formula & symmetry & system & method & remark & isotropic hyperfine parameter a for ¹¹B [MHz] & ¹¹B anisotropic hyperfine constant b (A∥ = a + 2b) [MHz] \\
\hline
BN & F4̄3m, no. 216 & Cu replacing B, charge +1, spin 3/2, about Td symmetry, nucleus: B with 4 N at 1.56 to 1.57 Å, 3.62 Å from the atom with the most spin, mean of 6 alike & r2SCAN on HSE06 geometries & in a test radical the isotropic part was over 25% off the all-electron value & -0.46 & 0.34 \\